[r²SCAN] BaAg2Ge2 (No. 139): cell parameter a = 4.630 Å, c-axis lattice parameter = 10.72 Å, crystallographic density D_x = 7.199 g/cc, ⟨d_NN⟩ = 2.792 Å, minimum nearest-neighbour distance = 2.508 Å; vs observed: a = 4.58, c = 10.69 Å (ThCr2Si2 type)
[r²SCAN] Ga6NP3As2 (No. 6): cell parameter a = 6.583 Å, b lattice parameter = 3.803 Å, c-axis lattice parameter = 9.280 Å